r2SCAN+rVV10 gives a surface Cl atom (bonded to Mg of the adsorbate; 0.5 Å above the adsorbate-free surface's top heavy atom) beside reacted MgCp2 (turned into C10H10ClMg (with Cl from the slab, on Cl and Si)) on Cl/Si0.5Ge0.5(100)-(2×1) with two Cl per dimer, one on each atom (0.82 nm⁻² coverage) (remark: one random arrangement of the alloy; other products may be lower) a bond length Cl-Mg (to the adsorbate) of 2.29 Å.